Computed values

formula; symmetry; method; remark; formation energy [eV per atom]
Nb2AsP; Cm; PET-MAD-S 1.6 (machine-learned potential); -; -0.94
hexagonal Zr6CuTe2; No. 189; r²SCAN+SOC; doubtful: it includes the strain energy of another functional's geometry; -0.59
tetragonal Y4Cu4O4Se3S; No. 107; MACE-MPA-0+D3(BJ) (machine-learned potential); -; -2.07
ScZr4Cu; P4/mmm; PET-MAD-S 1.6 (machine-learned potential); -; -0.03
mu-Ta6Ni7; -; r²SCAN; -; -0.25
cubic ZrFeNi4; No. 216; r²SCAN-L; doubtful: it includes the strain energy of another functional's geometry; -0.26
Ni3Sn-type La3Al; -; HSE06; doubtful: it includes the strain energy of another functional's geometry; -0.26
cubic V3Ir; No. 225; GAM; doubtful: it includes the strain energy of another functional's geometry; -0.34